Relaxed structures from a DFT study of the aqueous cleavage of the Sn-O bond of Sn(CH3)2(OH)-OSn(OH)2CH3 (a cluster model of a tin-oxo resist) by OH⁻; 3 further explicit waters, hydrolysis

They can include metastable forms and fragments. Learned potentials proposed many of the starting structures.

The reactants' complex (3 C, 19 H, 8 O and 2 Sn atoms, charge -1, singlet), relaxed in B3LYP-D4 in a continuum of water:
32
pbc="F F F"
C 3.519 -1.092 -0.593
Sn 1.904 0.145 0.065
O 1.102 0.022 1.936
O 2.962 1.797 0.826
O 0.318 -1.242 -0.341
Sn -2.029 -1.049 -0.186
C -2.037 -0.187 -2.147
C -2.018 -3.107 0.419
O -1.581 0.24 1.336
O 1.03 1.445 -1.255
O -0.955 2.667 0.254
O 1.149 3.508 1.951
O -4.076 -0.612 0.115
H 4.272 -0.455 -1.077
H 3.136 -1.843 -1.297
H 3.956 -1.585 0.287
H 1.408 0.767 2.476
H 1.846 2.923 1.556
H -1.912 0.901 -2.044
H -1.211 -0.597 -2.744
H -2.998 -0.401 -2.636
H -3.05 -3.472 0.518
H -1.501 -3.181 1.387
H -1.479 -3.706 -0.328
H 0.471 0.954 -1.877
H 0.346 3.278 1.432
H -1.285 1.832 0.679
H -0.262 2.326 -0.361
H 3.458 2.244 0.124
H -0.65 0.125 1.64
H -4.361 -0.87 1.005
H 0.528 -1.777 -1.121

The products' complex (3 C, 19 H, 8 O and 2 Sn atoms, charge -1, singlet), relaxed in B3LYP-D4 in a continuum of water:
32
pbc="F F F"
C -1.562 -3.569 -2.248
Sn -0.821 -1.858 -1.199
O -2.187 -0.424 -1.961
O 0.585 -0.584 -1.969
O 0.782 -2.846 -0.281
Sn 1.161 1.125 1.654
C 1.623 3.097 2.321
C 1.691 -0.69 2.655
O -1.59 -1.413 0.657
O -1.825 2.07 -0.974
O 1.893 1.078 -0.242
O -0.854 1.117 1.391
O 0.674 3.095 -1.679
H -1.278 -3.483 -3.306
H -2.658 -3.591 -2.161
H -1.127 -4.48 -1.815
H -3.101 -0.698 -1.794
H 0.143 0.112 -2.48
H 1.209 3.25 3.328
H 2.715 3.226 2.343
H 1.176 3.813 1.617
H 2.742 -0.928 2.437
H 1.036 -1.493 2.288
H 1.552 -0.557 3.738
H -1.141 -1.963 1.319
H -1.482 1.828 -0.077
H 1.456 0.387 -0.803
H 1.377 -2.22 0.158
H -1.983 1.178 -1.391
H -1.156 0.198 1.166
H 1.202 2.433 -1.168
H -0.251 2.791 -1.525
